DFT results

With DFT (PBE), we obtain for a Si_{Al} center in ordered Ga1.5Al0.5O3 in R3, No. 146 (sublattice concentration 1/4) a lattice constant a of 5.020 Å, a lattice constant c of 13.54 Å, a mean distance from the doped site to its 6 nearest neighbours of 1.843 Å and a change in volume per atom of 1.023 %.